At the PBEsol level, polar orthorhombic (Pca21) HfO₂ with Gd on 6.25% of the cation sites and Nb on 6.25% of the cation sites (stress-free, one quasi-random Hf28Gd2Nb2O64 cell) (remark: not checked against measurements) shows a mean optical dielectric constant of 5.25.
At the optB88-vdW//r2SCAN+rVV10 level, the reaction RuCp2 → C10H9Ru* + H* (by C-H scission; RuCp2 = bis(cyclopentadienyl)ruthenium) at a full inhibitor layer of bis(dimethylamino)dimethylsilane (bound by SiMe2(NMe2)2 → SiC6H17N2* + ½ H2; 1.9 per nm²) on clean Ru(0001) (1.57 nm² cell) (remark: not checked against measurements; an unconfirmed saddle; the inhibitors move aside, over an unknown barrier) shows an apparent activation energy relative to the separated reactants of 0.74 eV, a barrier height measured from the adsorbed state of 1.62 eV and a transition-state energy difference between the inhibited and uninhibited surfaces (inhibited − uninhibited, each at its best site) of 2.30 eV.
According to harmonic transition-state theory on r2SCAN+rVV10//rev-vdW-DF2, the reaction Mo((CH3)3CN)(N(CH3)2)* → Mo((CH3)3CN)* + N(CH3)2* on Si-terminated tetragonal MoSi2(112) (remark: the same calculation in rev-vdW-DF2 missed its lab check on barriers; only an estimate, as no saddle converged) has a log10(kf/s⁻¹) at 200 °C of 3.1, a log10(kf/s⁻¹) at 300 °C of 4.8, a log10(kf/s⁻¹) at 400 °C of 6.0 and a log10 of the reverse reaction rate per site in s⁻¹ at unit coverages and 300 °C of 4.8.
According to ωB97M-V/C-PCM//B3LYP-D4, the aqueous cleavage of the Si-H bond of Si(BH3⁻)(SiH3)(OH)-H (a cluster model of silicon with boron) by HF (3 further explicit waters, etchant at 1 mol/L, associative path) (remark: this method missed its lab check) has a largest free energy barrier at 25 °C measured from the reactants or any preceding minimum of 122.7 kJ mol⁻¹ and a lg(k/s⁻¹) per bond from Eyring theory at 25 °C and c(etchant) = 1 mol/L of -8.7.
According to optB86b-vdW on r2SCAN geometries, a Li interstitial defect in cobalt disilicide (CoSi₂) [Fm-3m, #225] (remark: not checked against measurements) has an impurity formation energy of Li with μ_Li = E_bulk(Li) of -0.18 eV.
According to r2SCAN, a Ga atom (bonded to 4 O; 3.56 Å from the defect) at an O vacancy holding one H (charge -1; as H on metal; the missing O was bonded to 3 In and 1 Ga; nearest metals In at 2.1 Å, In at 2.3 Å, Ga at 2.4 Å, In at 2.6 Å and Ga at 3.7 Å) in amorphous InGaZnO4 (remark: such values missed their lab check; a learned potential made the glass; metals trap two of the electrons, and in HSE06 such forms are almost never as stable as charge +1) has a nuclear quadrupole coupling constant C_Q of ⁷¹Ga of 11.8 MHz and an asymmetry parameter η of the electric field gradient tensor of 0.75.
According to ωB97M-V//ωB97X-D3(BJ), the gas-phase dissociation InF3(SMe2)⁻ → InF3⁻ + Me2S (remark: not checked against measurements) has a dissociation energy at 0 K of 0.24 eV.
According to PBEsol, the band of the antisymmetric C-H stretch of CH3 bonded to O (5 modes per cell) at the reacting site after the step O-H* + Hf(OMe)4 → O-Hf(OMe)3* + MeOH on hydroxylated α-Al₂O₃(0001) slab bearing 15.3 bridging OH per square nanometer of surface (1.4 nm² cell) (remark: such values missed their lab check in r2SCAN+rVV10; the product may have lower forms) has an intensity-weighted average harmonic wavenumber of 2949 cm⁻¹.
According to r2SCAN+rVV10, polar orthorhombic (Pca21) ZrO2 with Sc on 3.12% of the cation sites and Ta on 3.12% of the cation sites (stress-free, one quasi-random Zr30ScTaO64 cell, single domain, axis 1 the long one and 3 along the polarization as counted from fluorite) (remark: not checked against measurements) has a stress-form piezoelectric constant (e33) of -1.65 C/m², a stress-form piezoelectric constant (e31) of -1.76 C/m², a stress-form piezoelectric constant (e32) of -1.90 C/m², a stress-form piezoelectric constant (e15) of -0.27 C/m² and a stress-form piezoelectric constant (e24) of 0.73 C/m².
At the r2SCAN + SOC level, the Lu-Ni-Al compound LuNiAl [P-62m, #189] (r2SCAN structure) shows a (ρ₀λ)_a, constant mean free path of 18.2 ×10⁻¹⁶ Ω m², a ρλ along the c axis at constant λ of 7.33 ×10⁻¹⁶ Ω m² and a ρλ product (constant mean free path, from the direction-averaged conductivity) of 12.2 ×10⁻¹⁶ Ω m².
According to r2SCAN+rVV10, a single Ru adatom on the W_0.75Si_0.25 top layer of W(110) (remark: the added element's arrangement is assumed) has a shortest interatomic distance to W at the top of the lowest hopping barrier of 2.33 Å, a transition-state height above the clean surface's topmost atom, for the lowest-barrier hop of 1.80 Å, a q_Bader(TS), lowest-barrier hop of -0.46 e and a Hirshfeld spin moment (absolute value) of the diffusing adatom at the top of the lowest hopping barrier of 0.69 Bohr magnetons.
At the PBE0-D3(BJ)/SMD//B3LYP-D4 level, the wet-etch step in which OH⁻(aq) cleaves the Zn-O bond of Zn(OH)(H₂O)₂-OZn(OH)(H₂O)₂ (a cluster standing in for IGZO, ITO or another oxide of In, Ga, Zn or Sn) (3 further explicit waters, etchant at 1 mol/L, hydrolysis) (remark: this method missed its lab check; the metal has fewer neighbors than in many solids, so may react far more easily than its film; the metal may hold too few waters; ωB97M-V's barriers on metals are below measured ones; forms with a further bridge, which can be much lower, were left out) shows a largest free energy barrier at 25 °C measured from the reactants or any preceding minimum of 46.1 kJ mol⁻¹ and a lg(k/s⁻¹) per bond from Eyring theory at 25 °C and c(etchant) = 1 mol/L of 4.7.
At the r2SCAN level, an O atom (bonded to 3 Zn; 2.78 Å from the defect) at an O vacancy (charge 0; the missing O was bonded to 2 In and 2 Zn; nearest metals In at 1.6 Å, Zn at 1.8 Å, Zn at 2.1 Å, In at 2.3 Å and Ga at 3.7 Å) in amorphous indium gallium zinc oxide with an atomic ratio of In:Ga:Zn = 5:1:6 (remark: such values missed their lab check; a learned potential made the glass; the sign means little, as η is near 1) shows a ¹⁷O quadrupolar coupling constant C_Q of -2.93 MHz and an asymmetry parameter η of the electric field gradient tensor of 0.93.
According to RPBE//rev-vdW-DF2, the reaction Mo(CH2CHCH2)(Cp)* → Mo(Cp)* + CH2CHCH2* on Mo(321) has an activation energy from the adsorbed reactant of 0.95 eV.
At the r2SCAN+rVV10 level, the 4-formula-unit SrTiO₃ perovskite supercell with 1 Hf substituted for Ti ((001) film at 0% biaxial strain, space group P1, pseudocubic axes a ≤ b) (remark: not checked against measurements; for one orientation of the dopants; the cell is polar, so this may be a frozen ferroelectric's response; omits the quantum motion that keeps real SrTiO3 non-polar; includes local shifts around the defects) shows an ionic polarization calculated from formal charges of 12.2 μC/cm2.
At the HSE06 level, the complex formed by Ga at the Si position and a H interstitial defect in α-quartz silica (net spin 1 μB at charge -1 and 0 μB at charge -2, in a metastable form at charge -2) (remark: it has rearranged away from the named sites; one charge is never the lowest (negative U); the pair isn't bound at some charges; such values missed their lab check) shows a luminescence band width at 0 K for capture of a hole by the defect with charge -2 of 0.63 eV.
According to HSE06, In at the Si position in alpha-silicon nitride (on the 6c site with 4 N neighbours at a mean 1.74 Å) (remark: not checked against measurements) has a highest stable charge q of 1 e.
According to transition-state theory on HSE06-D3(BJ)//r2SCAN+rVV10, the reaction [C6H6N]* + Hf(MeCp)2Me2 → Me* + [C6H6N]Hf(MeCp)2Me (Hf(MeCp)2Me2 = dimethylbis(methylcyclopentadienyl)hafnium) at a full inhibitor layer of aniline (bound by aniline + OH* → C6H6N* + H2O; 4.2 per nm²), less one molecule per cell, on a-HfO₂ slab with 6.7 surface OH per nm² (1.19 nm² cell, gas at 10 Pa) (remark: not checked against measurements; one patch of a glass that a learned potential made; with estimated vibrations) has an Arrhenius-form activation energy for release of the gaseous product from the surface at 250 °C of 1.27 eV and a log10 of the first-order rate constant for desorption of the gaseous product in s⁻¹ at 250 °C of 7.7.
According to r2SCAN, an H atom (of a hydroxyl; nearest O at 0.989 and 1.69 Å; its O has In at 2.20 Å (which has 6 O), In at 2.21 Å (5 O), In at 2.36 Å (5 O)) at interstitial H (charge -1; as a hydroxyl; nearest metals In at 2.2 Å, In at 2.4 Å, In at 2.5 Å, In at 3.0 Å and In at 3.4 Å) in In₂O₃ with an amorphous structure (remark: such values missed their lab check, which had only other elements; a learned potential made the glass; it may ionize in a larger cell; metals trap two of the electrons, and in HSE06 such forms are almost never as stable as charge +1) has a C_Q(²H) of 0.222 MHz and an asymmetry parameter η of the electric field gradient tensor of 0.06.
According to LC-ωPBE-D3(BJ)/SMD//B3LYP-D4 with no outer waters, the aqueous conversion of [In(C2H3N3)(H2O)5]³⁺ (octahedral, singlet, ligand bound by 1 ring N, protonated at ring N) to [In(C2H3N3)(H2O)6]³⁺ (pentagonal bipyramidal, singlet, ligand bound by 1 ring N, protonated at ring N) (balanced by liquid water; ligand, in any protonation state: 1,2,4-triazole) (remark: not checked against measurements) has a standard Gibbs energy change at 25 °C of 15.8 kJ mol⁻¹.
According to transition-state theory on r2SCAN+rVV10, the reaction HfCl4 → HfCl3* + Cl* at a full inhibitor layer of hexafluoroacetylacetone (enol) (bound by Hhfac → C5HO2F6* + ½ H2; 2.7 per nm²), less one molecule per cell, on clean Cu(111) (1.48 nm² cell, gas at 10 Pa) (remark: not checked against measurements; the inhibitors move aside, over an unknown barrier; the product can fall back, so it assumes a further step that takes 1 s; with estimated vibrations) has a common logarithm of the net per-site reaction rate in s⁻¹ at 150 °C, competition from other reactions ignored of -0.7, a common logarithm of the net per-site reaction rate in s⁻¹ at 250 °C, competition from other reactions ignored of -1.8 and a common logarithm of the net per-site reaction rate in s⁻¹ at 350 °C, competition from other reactions ignored of -3.4.
According to ωB97M-V//ωB97X-D3(BJ), removal of one neutral fluorine atom from gaseous HfF₄⁻ to leave HfF₃⁻ (remark: not checked against measurements) has a dissociation energy at 0 K of 6.08 eV.
According to HSE06//r2SCAN+rVV10, the removal of one surface atom as AlF3(g) on AlN(0001), with NH2 on three in four of the top Al atoms and NH3 on the rest, after adsorbing 4.0 HF per nm² (1.00 nm² cell) (remark: not checked against measurements; an upper bound; the polar slab has an unscreened field) has a removal energy at the easiest site found, with any ligands taken from the surface of 7.68 eV.
According to HSE06, a Si dangling bond (backed by two N and one O) with added H near the interface of Si4O5N2 on Si(001) (1.9 Å into the amorphous Si4O5N2 from interface 1) (remark: one site in one model; shallow levels aren't counted; a lower structure may be missing) has a charge state of lowest formation energy over the whole Si band gap of 0.00 e.